rock-salt InP, carbon incorporated on the phosphorus sublattice, 1-in-16 replacement / r²SCAN / density of states within about 0.4 eV of the Fermi level: 0.361 states/eV per atom
Hg2Mg5ZnS4Se4 (space group P1) / PET-OMat-S+D3(BJ) (machine-learned potential) / transverse speed of sound in a polycrystal: 1.941 km/s / elastic Debye temperature: 224.3 K
tetragonal Zn2SiGeP4 (space group I-4, No. 82) / PBE0 / theoretical band gap: 2.5 eV
monoclinic SiGe (space group Pm, No. 6), neutral germanium self-interstitial, 32-atom host supercell / vdW-DF2 / theoretical gap between filled and empty levels: 0.000 eV
rhombohedral Sc2O3 (10-11) (space group R-3c, No. 167), 4.4 Å thick film / WC / electron affinity: 1.9 eV
CdZn3S2Se2 (space group P3m1) / LDA / theoretical widest gap near the Fermi level: 0.906 eV / theoretical gap between filled and empty levels: 0.906 eV
orthorhombic SnGeO4 (space group Pmmm, No. 47) / WC / volume: 11 Å³ per atom
tetragonal SnGeO2 (space group P4/nmm, No. 129), neutral germanium monovacancy, 32-atom host supercell / r2SCAN+rVV10 / theoretical widest gap near the Fermi level: 0.842 eV / theoretical gap between filled and empty levels: 0.000 eV